Task: estimate the PBEsol result for a Nb dopant on a Zr site in ZrNiGa (P-62m, hexagonal) (1 in 9).
Answer: density of states within about 0.4 eV of the Fermi energy 0.510 states/eV per atom

Task: estimate the r²SCAN+SOC result for P substituting for S in Cu2ZnSnS4 (I-4) (1 in 16) (remark: doubtful: it includes the strain energy of another functional's geometry).
Answer: ΔE_sub 1.27 eV

Q: What does HSE06 give for the (100) Co2AgCu surface (I4/mmm, tetragonal) (3.6 Å film)?
A: The density of states within about 0.2 eV of the Fermi energy is 0.271 states/eV per atom.

Q: What does r²SCAN-L give for Sn3CuAg2 (R-3c, rhombohedral) (remark: doubtful: it includes the strain energy of another functional's geometry)?
A: The E_form is 0.11 eV/atom.

Task: estimate the r2SCAN result for Cr2FeGaN (P4/mmm, tetragonal) (remark: doubtful: the cell may not be fully relaxed).
Answer: unit cell dimension a 3.890 Å and lattice constant c 3.907 Å

Task: estimate the SevenNet-l3i5 (machine-learned potential) result for NbTa4Mo4 (Imm2, orthorhombic).
Answer: bulk modulus 216 GPa

Q: What does PET-OMat-S (machine-learned potential) give for MoCrAs4 (Cm, monoclinic)?
A: The VRH shear modulus G is 74.73 GPa, the Young's modulus (Voigt–Reuss–Hill average) is 181.4 GPa, the Poisson's ratio ν_H in the Hill approximation is 0.214, the isotropic aggregate V_P is 5.208 km/s, the shear sound speed (polycrystalline) is 3.142 km/s and the elastic-constant Debye temperature T_D is 407.4 K.

Q: What does HSE06 give for the (101) CaFe2Si2 surface (I4/mmm, tetragonal) (7.2 Å film)?
A: The net magnetic moment μ is 0.86 μB per atom.

Q: What does HLE16 give for CuAsF5 (C2/c) (remark: not the ground state)?
A: The calculated electronic band gap is 0.00 eV.

Q: What does WC give for Cu3Al (Immm, orthorhombic)?
A: The density of states within about 0.4 eV of the Fermi energy is 0.269 states/eV per atom.

Task: estimate the MACE-MPA-0 (machine-learned potential) result for Sr3HfAl2O9 (P-3m1, trigonal).
Answer: bulk modulus 153 GPa

Task: estimate the r2SCAN result for an isolated sheet of Ag2TcBr6 (R-3, rhombohedral) (2 layers).
Answer: density of states within about 0.2 eV of the Fermi energy 1.118 states/eV per atom

Q: What does PBEsol give for A15 Nb3Ge?
A: The E_form is -0.34 eV/atom.

Task: estimate the r2SCAN result for Mo5CrC6 (Imm2).
Answer: density of states within about 0.4 eV of the Fermi energy 0.244 states/eV per atom

Task: estimate the HSE06 result for Cs2KMoBrCl5 (I4mm).
Answer: maximum site-projected spin moment 2.538 Bohr magnetons and energy relative to the composition-weighted average of Cs2KMoBr6 and Cs2KMoCl6 in their Fm-3m forms 1.981 meV per atom

Q: What does HSE06 give for the (001) NbGaF6 surface (Fm-3m, cubic) (4.5 Å film)?
A: The calculated minimum direct band gap is 5.149 eV.

Task: estimate the PBEsol result for B2 PdCu (Pm-3m).
Answer: density of states within about 0.4 eV of the Fermi energy 1.117 states/eV per atom

Task: estimate the mBEEF result for VWN2 (P3m1, trigonal).
Answer: density of states within about 0.4 eV of the Fermi energy 0.424 states/eV per atom

Q: What does r2SCAN give for a Zn dopant on a Co site in Sc3Co2Pd (P4/mmm, tetragonal) (1 in 8)?
A: The unit cell dimension a is 3.206 Å, the lattice constant c is 9.677 Å, the mean distance between the dopant and its 8 nearest neighbours is 2.797 Å and the volumetric strain based on volume per atom is 1.503 %.

Task: estimate the r2SCAN result for the (001) surface of NiB (Pnma) (11.8 Å film).
Answer: calculated electronic band gap 0.00 eV
As measured, bulk NiB (Cmcm) has a band gap of 0 eV (metallic, no gap).

Q: What does PBEsol+SOC give for the (110) surface of Sc2IrCo (Fm-3m) (4.4 Å film)?
A: The work function φ is 3.76 eV.

Q: What does r2SCAN give for Zr5C4N (Immm, orthorhombic)?
A: The density of states within about 0.2 eV of the Fermi energy is 0.156 states/eV per atom.

Q: What does SevenNet-l3i5 (machine-learned potential) give for Na5HCl4 (I4/mmm, tetragonal)?
A: The elastic tensor component C44 is 11.69 GPa, the Poisson's ratio ν_H in the Hill approximation is 0.253, the isotropic aggregate V_P is 4.626 km/s, the shear sound speed (polycrystalline) is 2.660 km/s and the elastic-constant Debye temperature T_D is 313.4 K.

Q: What does r²SCAN0 give for WZ GaAs?
A: The calculated electronic band gap is 2.20 eV.
Experimentally, GaAs (phase not stated) has a band gap of 1.43 eV (E0 gap).

Q: What does OFR2 give for La3Ni (Pnma)?
A: The density of states within about 0.4 eV of the Fermi energy is 1.248 states/eV per atom.

Task: estimate the HSEsol result for BaAu3Ga2 (P6/mmm, hexagonal).
Answer: density of states within about 0.4 eV of the Fermi energy 0.382 states/eV per atom

Task: estimate the r2SCAN result for a Ge dopant on a Sb site in YGa2Sb (P4/mmm, tetragonal) (1 in 8).
Answer: unit cell dimension a 4.477 Å, lattice constant c 4.322 Å, mean distance between the dopant and its 12 nearest neighbours 3.036 Å and volumetric strain based on volume per atom -1.319 %

Task: estimate the PBEsol result for the neutral P vacancy (site 2 of 3) in Ga3Al3P5As (P2, monoclinic) (24-atom cell).
Answer: calculated widest gap in the density of states around E_F 0.216 eV and calculated HOMO-LUMO energy gap ΔE_HL 0.000 eV

Q: What does PBEsol give for a neutral Te vacancy (site 2 of 2) in La6Bi2AsTe3 (P-1) (36-atom cell)?
A: The density of states within about 0.4 eV of the Fermi energy is 0.528 states/eV per atom.

Q: What does r2SCAN give for the (110) surface of Ru2NiCu (P4/mmm) (5.4 Å film)?
A: The density of states within about 0.2 eV of the Fermi energy is 1.496 states/eV per atom.

Q: What does r2SCAN give for the (111) Ti6Ga2C surface (Fm-3m, cubic) (18.7 Å film)?
A: The density of states within about 0.2 eV of the Fermi energy is 0.829 states/eV per atom, the spin polarization ratio near the Fermi energy is -28.86 % and the maximum site-projected spin moment is 0.860 Bohr magnetons.

Task: estimate the WC result for SnTaNbO6 (Cm, monoclinic) (remark: doubtful: it includes the strain energy of another functional's geometry).
Answer: E_form -2.44 eV/atom